Computed values

We ran HSE06-D3(BJ) on r2SCAN+rVV10 geometries on a bilayer of GaSe-type Ga2SeTe (Se-Ga-Ga-Te from the bottom) in AbbA BccB stacking (bottom-up stacking notation, uppercase anions) (remark: not checked against measurements) and found that its electrostatic potential step (vacuum above minus below) is 636.0 mV.
We ran optB86b-vdW on a bilayer of GaSe-type Ga2SSe (Se-Ga-Ga-S from the bottom) on HfS2 in AbC AccA stacking (stacking sequence read from the bottom up, capital letters denote anions, lattice-matched by strain) (remark: not checked against measurements) and found that its electrostatic potential step (vacuum above minus below) is -198.2 mV, its interlayer shear mode of rigid layers is 14.9 cm-1 and its interlayer breathing mode of rigid layers is 30.2 cm-1.